Computed values

r2SCAN gives interstitial Ti (Ti(i)) in cubic BAs [F-43m, cubic] (q = +1, 3 unpaired spins) a shortest Ti–B distance around Ti (×4) of 2.16 Å, a Ti–B bond-stretching force constant (4 nearest B neighbours) of 6.8 eV/Å², a shortest Ti–As distance around Ti (×6) of 2.54 Å and a Ti–As bond-stretching force constant (6 nearest As neighbours) of 7.3 eV/Å².